A neutral In monovacancy (site 2 of 4) in In4Ga4SSe7 (Cm, no. 8) (pure-element reservoirs, 48-atom supercell) was studied in DFT-LDA (remark: doubtful: it includes the strain energy of another functional's geometry), where its defect formation enthalpy ΔHf equals 2.30 eV.
A neutral Pb-on-S antisite in MgPb2SSe2 (P3m1, no. 156) (pure-element reservoirs, 24-atom supercell) was studied in DFT-LDA (remark: doubtful: the cell isn't fully relaxed), where its defect formation enthalpy ΔHf equals 3.49 eV.
Within DFT-LDA, NiTi2O5 (Cmcm, no. 63) is found to have a largest atomic spin magnetic moment of 1.499 μB.
Within r2SCAN meta-GGA, Zn4RuO6 (R-3c) is found to have a computed energy band gap of 0.00 eV.
Within MACE-MPA-0 (machine-learned potential), the (10-10) surface of CoNiAs (P-62m) (20.8 Å film) is found to have a surface formation energy of 1.28 J m⁻².
A Pt dopant on a Si site in stishovite (SiO2) (1 out of 16) was studied in DFT (PBEsol), where its substitution energy equals 7.61 eV.
A Ga dopant on an Al site in Sc3Pt2Al (C2/m, no. 12) (1 out of 6) was studied in DFT (PBEsol), where its substitution energy equals -0.27 eV.
Within DFT (PBEsol), a La dopant on an Y site in YZrZn2 (Fm-3m, no. 225) (1 out of 8) is found to have a DOS near EF (about ±0.4 eV) of 0.886 states/eV per atom.
KIrS2 (P-3m1, no. 164) was studied in DFT (PBEsol), where its computed energy band gap equals 1.21 eV.
Nb3Hg2 (I4/mmm, no. 139) was studied in DFT (PBEsol), where its DOS near EF (about ±0.4 eV) equals 0.637 states/eV per atom, its G_VRH equals 47.57 GPa, its E_Hill equals 127.8 GPa, its isotropic Poisson ratio (VRH) equals 0.343, its longitudinal sound speed in the polycrystalline material equals 4.056 km s⁻¹ and its transverse elastic wave velocity in the polycrystal equals 1.982 km s⁻¹.
SrCaPd2CuGe3 (P1) was studied in r2SCAN meta-GGA, where its V/N equals 20.1 A^3/atom.
Ba2CuO2IBr (I4mm, no. 107) was studied in PBEsol+DMFT, where its long-time d-shell moment in the paramagnet (maximum over sites) equals 0.838 μB and its maximum equal-time d-shell moment equals 0.934 μB.